First-principles data

According to r²SCAN+rVV10, Ni substituting for Pd (Ni_{Pd}) in Ba4Pd3 (space group No. 220) (1 in 12) has an energy of substitution of 1.72 eV.